Computed values

Q: What does PBEsol give for Fe6Al2N (P4/mmm)?
A: The net magnetization is 0.96 μ_B/atom.

Task: estimate the r2SCAN result for TaCoNiAl intermetallic (P3m1, No. 156) (m/n superlattice, m = 3, n = 3).
Answer: net magnetization 0.33 μ_B/atom